Task: estimate the transition-state theory on ωB97M-V//r2SCAN+rVV10 result for the reaction [C5H13O2Si]* + Ru(tmm)(CO)3 → [C5H13O2Si]Ru(tmm)(CO)2* + CO (Ru(tmm)(CO)3 = tricarbonyl(trimethylenemethane)ruthenium) at a full inhibitor layer of trimethoxy(propyl)silane (bound by Si(nPr)(OMe)3 + H* → SiC5H13O2* + CH4O; 2.0 per nm²) on amorphous TiO2 with 4.1 OH per nm² (1.46 nm² cell, gas at 10 Pa) (remark: not checked against measurements; an unconfirmed saddle; one patch of a glass that a learned potential made; with estimated vibrations).
Answer: Arrhenius activation energy of the reaction from the adsorbed state (250 °C) 1.55 eV, log10 of the rate constant of the reaction from the adsorbed state in s⁻¹ (250 °C) -2.2, log10 of the reverse rate constant in s⁻¹ (250 °C) 8.0 and log10 of the reaction probability per collision (250 °C) -13.9

Task: estimate the PBE0-D3(BJ)//ωB97X-D3(BJ) result for the gas-phase dissociative electron attachment e⁻ + GaMe2(NC4H8) → GaMe2⁻ + NC4H8 (ligand: pyrrolidino) (remark: not checked against measurements).
Answer: thermochemical threshold energy at 0 K 2.32 eV

Q: What does CCSD(T)//ωB97X-D3(BJ) give for dissociative electron capture by gaseous In(SiH$_{3}$)$_{2}$ to form the In(SiH$_{3}$)⁻ anion and neutral SiH$_{3}$ (remark: not checked against measurements)?
A: The thermochemical threshold energy at 0 K is 0.45 eV.

Task: estimate the DFT-HSE06 result for extra O atom at an interstitial site near the amorphous HfO$_{2}$/amorphous InGaZn$_{4}$O$_{7}$ interface (1.9 Å into the amorphous HfO2 from interface 1, bonded to 2 Hf + 1 O at charge +2, bonded to 4 Hf at charge -2) (remark: one site in one model; a metastable level; the glass itself may hold the carrier; this method missed its lab check).
Answer: transition level above valence band of amorphous InGaZn4O7 (0/-1) 2.12 eV, transition level below conduction band of amorphous InGaZn4O7 (0/-1) 0.35 eV, transition level above valence band of amorphous HfO2 (0/-1) 1.88 eV and transition level below conduction band of amorphous HfO2 (0/-1) 3.67 eV

Task: estimate the DFT-r2SCAN result for the complex formed by a fluorine-on-nitrogen substitution and a phosphorus-on-nitrogen substitution in GaN (gallium nitride) (charge +2).
Answer: Bader charge of N (one atom 3.9 Å from the defect's centre) -1.61 e, Bader charge of N (mean over 2 atoms 4.1 Å from the defect's centre) -1.60 e and Bader charge of N (mean over 2 atoms 4.5 Å from the defect's centre) -1.60 e

Q: What does r2SCAN with spin–orbit coupling + Boltzmann transport with a constant mean free path give for orthorhombic iridium palladium boride (IrPdB) in Fdd2 (r2SCAN structure, axes c < a < b) (remark: not checked against measurements)?
A: The transverse orbital magnetoresistance Δρ/ρ (averaged over three axes, with field times mean free path at 100 T nm) is 1.5 %, the transverse orbital magnetoresistance Δρ/ρ (averaged over three axes, with field times mean free path at 1000 T nm) is 47 %, the longitudinal orbital magnetoresistance Δρ/ρ (averaged over three axes, with field times mean free path at 100 T nm) is 0.83 % and the longitudinal orbital magnetoresistance Δρ/ρ (averaged over three axes, with field times mean free path at 1000 T nm) is 19 %.

Task: estimate the HSE06 on r2SCAN+rVV10 geometries result for polar orthorhombic (Pca21) Hf0.75Zr0.25O2 with uncompensated vacancies on 3.12% of the O sites (stress-free, one quasi-random Hf24Zr8O62 cell, uniform polarization reversal with oxygen crossing the cation planes, through Pbcm) (remark: not checked against measurements).
Answer: switching barrier 174.7 meV per formula unit

Task: estimate the DFT-HSE06 result for a single Si atom adsorbed on a suspended 2H-MoTe$_{2}$ monolayer (remark: the same atoms are lower as another defect; may be a broken-symmetry spin state; such sites, shapes and spins missed their lab check).
Answer: net spin moment (charge +1) 1 μB and net spin moment (charge -1) 1 μB